α-cristobalite SiO2(101) surface with 4.9 single silanol groups per nm², C atom (in C4H12NSi; bonded to 3 H and N; one of 2 alike) of the adsorbed product of the step O-H* + SiMe2(NMe2)2 → O-SiMe2(NMe2)* + HNMe2, adsorbed at an areal density of 0.61/nm² by PBEsol ΔSCF on r2SCAN+rVV10 geometries (remark: its lab check passed, but had no case like this; the product may have lower forms) → C 1s XPS peak position on a binding-energy scale zeroed at the adsorbate-free surface's vacuum level and calibrated with one measured line 291.21 eV